Computed values

At the HSE06 level, Mn at the Ti position (Mn<sub>Ti</sub>) (site 1 of 2) in SrTi<sub>4</sub>O<sub>8</sub> in R-3m (1 in 8) shows a near-E<sub>F</sub> spin polarization of 36.01 % and a largest single-site spin moment (m<sub>max</sub>) of 4.364 μB.